Calculated properties

We ran r2SCAN on In<sub>2</sub>Ga<sub>2</sub>PAs<sub>3</sub> (F-43m, #216) and found that its Poisson's ratio (Hill average) is 0.262, its Vickers hardness (empirical estimate) is 5.675 GPa, its longitudinal speed of sound in a polycrystal is 4.733 km/s, its transverse speed of sound in a polycrystal is 2.688 km/s and its elastic Debye temperature is 304.5 K.